Calculated properties

r2SCAN+U gives rhombohedral Fe2MgLa4O12 (space group R-3) a net magnetic moment μ of 0.00 μB per atom.

r2SCAN gives triclinic CuY2ErO6 (space group P-1) (remark: 4f moments left out) a net magnetic moment μ of 0.00 μB per atom.

r2SCAN gives tetragonal PdNi2Ti (space group P4/mmm) a net magnetic moment μ of 0.00 μB per atom.

r2SCAN+rVV10 gives tetragonal Al2SbAs (space group P-4m2) a net magnetic moment μ of 0.00 μB per atom.

r2SCAN gives Ti2TaRe5N12 (space group Amm2) a net magnetic moment μ of 0.00 μB per atom.

r2SCAN gives Na2Gd2HfSi3O12 (space group Ibca) (remark: the magnetic order is undecided) a net magnetic moment μ of 0.00 μB per atom.

r2SCANh gives monoclinic Sn17Ti5Au2O48 (space group C2) (remark: the magnetic order is undecided) a net magnetic moment μ of 0.00 μB per atom.

r2SCAN gives tetragonal GaEu3O (space group P4/mbm) a net magnetic moment μ of 0.00 μB per atom.